Calculated properties

[r2SCAN on r2SCAN+rVV10 geometries] clean C54-TiSi2(001), Si atom (bonded to H, and to 2 Si and 2 Ti of the surface) of intact adsorbed Si2H6, surface coverage 0.64 nm⁻² (remark: the thin slab distorts; the surface is metastable, as it has a lower form; partly dissociated, with a bond stretched by over 18%; at best metastable, as a reacted form is lower): ground-state QTAIM charge of Si = 1.08 e, final-state Bader charge of Si, including the core-hole charge = -0.01 e, extra electrons in the adsorbate's Bader volumes with the core hole relative to the ground state (overestimate of charge transfer) = 1.76
[transition-state theory on r2SCAN+rVV10] bare Cu(111) slab, reaction MoO2Cl2 → MoO2Cl* + Cl* at a full inhibitor layer of pyridine (bound by pyridine → C5H4N* + ½ H2; 4.7 per nm²), less one molecule per cell,, 10 Pa gas pressure, 1.48 nm² cell (remark: not checked against measurements; the inhibitors move aside, over an unknown barrier; with estimated vibrations): Arrhenius E_a of the reaction from the adsorbed state at 400 °C = 0.36 eV, log10(ν / s⁻¹) of the reaction out of the adsorbed state at 400 °C = 13.2, log10(k/s⁻¹) from the adsorbed state at 400 °C = 10.6, base-10 logarithm of the reverse rate coefficient in s⁻¹ at 400 °C = 7.6, log10 of the forward rate per site in s⁻¹ at 400 °C, ignoring the reverse reaction = 4.2
[detailed balance with unit sticking on optB88-vdW//rev-vdW-DF2] AlI/Mo(111) (remark: the same calculation in rev-vdW-DF2 missed its lab check on binding energies): log10(k_des/s⁻¹) at 200 °C = -22.5, log10(k_des/s⁻¹) at 300 °C = -15.8, log10(k_des/s⁻¹) at 400 °C = -11.1
[DFT (r2SCAN)] amorphous InGaZnO4 of low density (5.24 g/cm³), Zn atom (bonded to 4 O and 1 H; to 4 O without the defect; 1.84 Å from the defect) at an O vacancy holding one H (charge -1; as H on metal; the missing O was bonded to 1 In, 1 Ga and 1 Zn; nearest metals In at 1.5 Å, Ga at 1.7 Å, Zn at 1.9 Å, Zn at 3.4 Å and Zn at 3.4 Å) (remark: not checked against measurements; a learned potential made the glass; metals trap two of the electrons, and in HSE06 such forms are almost never as stable as charge +1; without the cell's charged background, about 0.2 eV higher per unit of positive charge; with the core hole its sign may differ): initial-state Zn 1s binding energy relative to the average for zinc in the defect-free film = 0.24 eV, Zn 1s BE shift (initial state only, same atom, defective minus pristine) = 0.36 eV
[HSE06-D3(BJ)//r2SCAN+rVV10] non-crystalline Si3N4 with 4.3 surface NH2 and 4.3 surface NH per square nanometer, reaction [C5H7O2]* + Hf(OiPr)4 → OiPr* + [C5H7O2]Hf(OiPr)3 (Hf(OiPr)4 = tetraisopropoxohafnium) at a full inhibitor layer of acetylacetone (enol) (bound by Hacac + NH2* → C5H7O2* + NH3; 3.4 per nm²), lateral cell area: 1.16 nm² (remark: not checked against measurements; from a constrained structure, not a true saddle; its edge-sharing tetrahedra may be unusually reactive; one patch of a glass that a learned potential made; the slab has a lower form): ΔE‡ relative to the separated reactants = 4.69 eV
[r2SCAN+rVV10] (10-10) face of AlN with one F adsorbed on each topmost Al site and one H on each topmost N site, etch step *NH + HF(g) → F (on 1 Al) + *NH-H (HF splitting its H-F bond), periodic slab with a lateral area of 0.93 nm² (remark: the product has a lower form): Δμ_⊥ per cell (initial surface → adsorbed products, outward positive) = -0.12 e Å
[CCSD(T)//ωB97X-D3(BJ)] the gas-phase dissociative ionization e⁻ + CFCl2 → CFCl + Cl⁺ + 2 e⁻ (remark: not checked against measurements): 0 K thermochemical limit for the reaction = 15.33 eV
[rev-vdW-DF2] otherwise H-saturated Ge(110) surface, band of the antisymmetric Ge-H stretch of GeH3 bonded to Ge (2 modes per cell) at the reacting site after the step GeH4(g) → GeH3* + H* (at two bonded surface atoms (bare Ge and bare Ge)), lateral cell size 1.4 nm² (remark: not checked against measurements; the product may have lower forms): absolute IR intensity A per cell (E-field perpendicular to the surface) = 0.8 km/mol
[HSE06-D3(BJ)//r2SCAN+rVV10] amorphous SiO2 with 4.1 OH per nm², reaction O-H* + O-MoCl4* → (O)2MoCl3* + HCl (later ligand exchange; following O-H* + MoCl5 → O-MoCl4* + HCl; the grafted Mo is bonded to one O and one OH of the surface), 1.45 nm² cell (remark: r2SCAN+rVV10 missed its lab check on barriers; a higher saddle may lie on the way; one patch of a glass that a learned potential made): ΔE‡ = 0.61 eV, barrier for the back reaction of the adsorbed products = 0.02 eV, ΔE‡_overall, largest rise from any state to a subsequent one, desorption step included = 0.85 eV
[r2SCAN+rVV10] Ru(0001) (clean surface), O atom (bonded to H and C, and to Ru of the surface) of intact adsorbed CF3COOH, surface coverage 0.99 nm⁻²: interatomic distance between bonded O and H atoms = 0.97 Å, interatomic distance between bonded O and C atoms = 1.49 Å, distance from adsorbate O to the bonded surface Ru atom = 2.20 Å, perpendicular height above the outermost heavy atom of the adsorbate-free substrate = 2.1 Å
[DFT (PBEsol)] polar orthorhombic (Pca21) ZrO2 with In on 3.12% of the cation sites and Ta on 3.12% of the cation sites, stress-free, one quasi-random Zr30InTaO64 cell, uniform polarization reversal with oxygen crossing the cation planes, through Pbcm (remark: the same calculation in r2SCAN+rVV10 missed its lab check; real films switch at far lower fields): forward intrinsic coercive field (maximum-slope estimate from the switching path) = 14.4 MV/cm, intrinsic coercive field from the maximum slope of the switching path, backward = 14.4 MV/cm
[transition-state theory on optB88-vdW//r2SCAN+rVV10 (no better than guessing on published processes)] clean W(110) vs. a-Si3N4, σ(NH2) = 4.3 nm⁻², σ(NH) = 4.3 nm⁻², initial uptake of tris(dimethylamino)silane after the inhibitor (dimethylamino)trimethylsilane (100 Pa; a full layer wherever it stays), gas-phase precursor at a pressure of 10 Pa (remark: r2SCAN+rVV10 missed its lab check on sticking probabilities; first steps on ideal surfaces, not a film's selectivity; one patch of a glass that a learned potential made; the limits are for a further step that takes 1 s or no time; the reference surface relaxed to a lower form; the slab has a lower form; this approach missed its lab check on selectivity; uptake on W(110) may be too high): lower limit of log_10[R_uptake(W(110))/R_uptake(Si3N4)] at 150 °C = -19.2, lower limit of log_10[R_uptake(W(110))/R_uptake(Si3N4)] at 250 °C = -18.3, lower limit of log_10[R_uptake(W(110))/R_uptake(Si3N4)] at 350 °C = -17.7, maximum log10 ratio of uptake rates, W(110) over Si3N4, at 150 °C (upper bound) = -9.8, maximum log10 ratio of uptake rates, W(110) over Si3N4, at 250 °C (upper bound) = -8.2, maximum log10 ratio of uptake rates, W(110) over Si3N4, at 350 °C (upper bound) = -7.1
[r2SCAN+rVV10] a single Cu adatom on monolayer WSe2: nearest-neighbor Se distance at the lowest-energy site = 2.36 Å, h_ad at the global-minimum site (zero at the clean surface's outermost atom) = 1.34 Å, Bader charge in the most favourable adsorption site = 0.23 e, unsigned Hirshfeld spin moment of the adatom in its ground-state adsorption site = 0.40 μ_B
[scalar-relativistic r2SCAN] an isolated pair of neutral P and Sb atoms, lowest electronic state found: HOMO level at 1.3 Å separation = -4.60 eV, HOMO level at 1.4 Å separation = -5.03 eV, HOMO level at 1.5 Å separation = -5.45 eV, HOMO level at 1.6 Å separation = -5.81 eV, HOMO level at 1.8 Å separation = -6.33 eV, HOMO level at 2 Å separation = -6.65 eV
[transition-state theory on HSE06-D3(BJ)//r2SCAN+rVV10] amorphous HfO2 surface with an OH density of 6.7 nm⁻², reaction Ru(dmbd)(CO)3 → Ru(dmbd)(CO)2* + CO (Ru(dmbd)(CO)3 = tricarbonyl(2,3-dimethylbutadiene)ruthenium), 10 Pa gas pressure, 1.19 nm² cell (remark: r2SCAN+rVV10 missed its lab check on sticking probabilities; one patch of a glass that a learned potential made; other bonds change too; the saddle may be that of another motion): Arrhenius E_a of the reaction from the adsorbed state at 250 °C = 1.94 eV, log10(k/s⁻¹) from the adsorbed state at 250 °C = -5.5, base-10 logarithm of the reverse rate coefficient in s⁻¹ at 250 °C = 6.9, log10 of the reactive sticking probability at 250 °C = -12.3
[scalar-relativistic PBE0] rubidium–tungsten neutral-atom pair in isolation, lowest-energy state found, with respect to the isolated atoms (remark: not checked against measurements): interaction potential at an internuclear distance of 0.8 Å = 573.4 eV, interaction potential at an internuclear distance of 0.9 Å = 357.3 eV, interaction potential at an internuclear distance of 1 Å = 226.9 eV
[RPBE//rev-vdW-DF2] surface reaction Rh(CH2CHCH2)3_ads → Rh(CH2CHCH2)2(CH2CHCH)_ads + H_ads on Rh(111) with 3.2 × 10¹⁴ cm⁻² of preadsorbed CH2CHCH2, simulation cell of 1.57 nm² in the surface plane: transition-state energy relative to the gas-phase reactant = 3.21 eV
[vdW-DF2] NEt3 adsorbed on bare RuO2(110), molecularly adsorbed at 0.85 per nm² (remark: the same calculation in r2SCAN+rVV10 missed its lab check): E_slab+ads − E_slab − E_ads,free = -1.34 eV
[r2SCAN+rVV10] initially bare anatase TiO2(101), after replacing 2.6 O per nm² by 2 Cl each, 1.16 nm² cell: Q_Bader (mean) of added Cl bound to 1 Ti = -0.51 e, mean Cl-Ti bond length for added chlorine bonded to 1 Ti = 2.211 Å
[PBEsol ΔSCF on r2SCAN+rVV10 geometries] H-terminated Si(100)-(2×1) (one H per dimer atom), F atom (in C4F5; bonded to C; F-C 1.31 Å; one of 4 alike) of reacted hexafluorobutadiene (split into C4F5 (on Si) and F (on Si)), surface coverage 0.85 nm⁻² (remark: its lab check passed, but had no case like this; other products may be lower): binding energy E_b of the fluorine 1s level with respect to the vacuum level of the surface without adsorbates (calibrated to one measured line) = 692.84 eV
[DFT (r2SCAN)] In-Ga-Zn oxide (amorphous, 10:1:1 metal atomic ratio), O atom (bonded to 3 In and 1 Zn; to 2 In and 1 Zn without the defect; 3.29 Å from the defect) at an O vacancy holding one H (charge +1; as H on metal; the missing O was bonded to 3 In and 1 Zn; nearest metals In at 2.1 Å, In at 2.2 Å, Zn at 2.4 Å, In at 2.8 Å and In at 3.4 Å) (remark: not checked against measurements; a learned potential made the glass; without the cell's charged background, about 0.2 eV higher per unit of positive charge; with the core hole its sign may differ): initial-state O 1s binding energy relative to the average for oxygen in the defect-free film = -0.36 eV, O 1s BE shift (initial state only, same atom, defective minus pristine) = 0.17 eV
[DD-PBE0] Cl at an interstitial site in amorphous In-Ga-Zn oxide (In:Ga:Zn = 2:2:1 at. ratio), three-coordinate chloride site when q = -1, r(In–Cl) = 2.61, 2.62 and 2.90 Å, E_C − E_F = 0, ½Cl2 reference state (remark: a learned potential made the glass; not checked against measurements; one site in one model): E^f (q = -1) = -0.93 eV
[PBE0-D3(BJ)/SMD//B3LYP-D4] aqueous cleavage of the Si-N bond of Si(OH)3-NH2 (a cluster model of silicon nitride) by NH2OH (by its O), 3 additional explicit H₂O, etchant at 1 mol L⁻¹, associative reaction path (remark: this method missed its lab check; in ωB97M-V/SMD it lies below a neighboring minimum, so is no barrier from that side): TS2 free energy referenced to the free reactants (H-transfer step, T = 25 °C) = 14.4 kJ mol⁻¹
[scalar-relativistic MP2] sulfur–lanthanum neutral-atom pair in isolation, lowest-energy state found, with respect to the isolated atoms (remark: not checked against measurements): interaction potential at an internuclear distance of 1.5 Å = 18.61 eV, interaction potential at an internuclear distance of 1.6 Å = 10.28 eV, interaction potential at an internuclear distance of 1.8 Å = 0.563 eV, interaction potential at an internuclear distance of 2 Å = -3.939 eV, interaction potential at an internuclear distance of 2.2 Å = -5.709 eV